Calculated properties

Task: estimate the DFT-PBEsol result for BiLaO₃ (space group P3̄m1, trigonal) (at the lattice parameters of YBiO₃).
Answer: electron effective mass 0.79 electron masses

Q: What does DFT-PBEsol give for As₂N₂OSTh₄ (space group C222, orthorhombic)?
A: The electron effective mass is 0.32 electron masses.

Q: What does HSE06+D3(BJ) give for C₄H₆N₄O₃S₂ (space group P1̄, triclinic)?
A: The electron effective mass is 2.73 electron masses.

Q: What does DFT-PBEsol give for Al₂SSeTe (space group Cm, monoclinic) (remark: doubtful)?
A: The electron effective mass is 0.27 electron masses.

Q: What does HSE06+D3(BJ) give for FI₃Si (space group Pnma, orthorhombic) (at 4.5 GPa) (remark: doubtful)?
A: The electron effective mass is 0.68 electron masses.

Q: What does DFT-r2SCAN give for Cl₄In₂RbTl (space group P2/m, monoclinic) (remark: doubtful)?
A: The electron effective mass is 0.42 electron masses.

Q: What does vdW-DF3-opt1 give for cubic HOY (space group F4̄3m, cubic)?
A: The electron effective mass is 0.63 electron masses.

Q: What does HSE06+D3 give for HgI (space group I4/mmm) (at 0.5 GPa)?
A: The electron effective mass is 0.20 electron masses.